{"compound": "Co2Pd2Au", "space_group": "C2/m", "method": "DFT (PBE)", "mean atomic volume [Å³ per atom]": 14.3}
{"compound": "AlBaRbF6", "space_group": "No. 156", "method": "HSE06 hybrid DFT", "computed electronic band gap [eV]": 9.83}
{"compound": "EuBO3", "space_group": "No. 4", "method": "r2SCAN meta-GGA", "maximum local magnetic moment [μB]": 5.99, "μ0M [T]": 1.26, "E(lowest non-FM order) − E(FM) [meV per magnetic atom]": 2}
{"compound": "NbTlO4", "space_group": "No. 13", "method": "r²SCAN+rVV10", "computed electronic band gap [eV]": 2.66}
{"compound": "Pd3RuY2Si4", "space_group": "No. 115", "method": "r2SCAN meta-GGA", "bulk modulus [GPa]": 152}
{"compound": "Mn2Li2OSe2", "space_group": "No. 139", "method": "r2SCAN meta-GGA", "formation enthalpy [eV atom⁻¹]": -1.36}
{"compound": "TaMnBiO6", "space_group": "No. 149", "method": "r2SCAN meta-GGA", "mean atomic volume [Å³ per atom]": 12.6}
{"compound": "Ga4Be5B6S20", "space_group": "No. 82", "method": "HSEsol", "mean atomic volume [Å³ per atom]": 15.9}
{"compound": "Zn2MnAs2", "space_group": "No. 164", "method": "DFT (PBE)", "magnetic moment [μB/atom]": 0.00}
{"compound": "RbNb3O2N4", "space_group": "Immm", "method": "r²SCAN+rVV10", "computed smallest direct gap [eV]": 1.51}
{"compound": "CsCaAs", "space_group": "P4/nmm", "method": "G0W0 with the Bethe-Salpeter equation (from r²SCAN)", "lowest direct exciton energy (G0W0+BSE) [eV]": 2.41, "computed exciton binding energy Eb accounted for in the optical band gap [eV]": 0.38}
{"compound": "WK4O4Te", "space_group": "No. 156", "method": "HSE06 hybrid DFT", "computed electronic band gap [eV]": 3.02}